Simulation summary

When Na3AgO2 (Ibam) is calculated with r2SCAN, the net magnetic moment is 0.00 μB per atom.

We ran HSE06 on LiSn2P3O10 (P21/c) and found that its net magnetic moment is 0.00 μB per atom.

When β-GaSe (P63/mmc) is calculated with optB88-vdW, the net magnetic moment is 0.00 μB per atom.

We ran r2SCAN on HfTaSi (Fmmm) and found that its net magnetic moment is 0.00 μB per atom.

When Ti47CrIn16 (Cm) is calculated with r2SCAN, the net magnetic moment is 0.03 μB per atom.

When CsSnSe3 (P-1) is calculated with r2SCAN+rVV10, the net magnetic moment is 0.00 μB per atom.

When Cs2Au2SnS4 (Fddd) is calculated with r2SCAN+rVV10, the net magnetic moment is 0.00 μB per atom.

When Sc3VO6 (Ia-3) is calculated with r2SCAN+rVV10 (remark: the magnetic order is undecided), the net magnetic moment is 0.00 μB per atom.

When Y4AsSe3 (I4/mmm) is calculated with r2SCAN+rVV10, the net magnetic moment is 0.00 μB per atom.

When Sn4TeS3 (Pm) is calculated with r2SCAN+rVV10, the net magnetic moment is 0.00 μB per atom.

We ran r2SCAN0 on Zn8Ti7NbF48 (R-3) (remark: the magnetic order is undecided) and found that its net magnetic moment is 0.02 μB per atom.

We ran HSE06 on Cu2MgIn2S5 (Cm) and found that its net magnetic moment is 0.00 μB per atom.